DFT results

At the rev-vdW-DF2 level, the reaction Ir(MeCp)* + O* → Ir* + cyclo[C(CH3)(O)CHCHCHCH]* on Ir(211) (remark: this method missed its lab check; the saddle is only one stage's, and another may be higher; the barrier may be too low, as DFT didn't follow the whole path; DFT didn't follow the whole path) shows an activation barrier from the separately adsorbed reactants of 3.28 eV.